Simulation summary

BEEF-vdW on rev-vdW-DF2 geometries gives an ordered monolayer of the carboxylic acid C9H18O2 (R-COOH → RCOO* + ½ H2, R = octyl) on bare Al(111) (4.15 molecules per nm², 2 per cell) (remark: not checked against measurements; a thicker slab binds a little more weakly) a reaction energy per molecule (from the uncoated surface and the gas, negative if favourable) of -2.17 eV.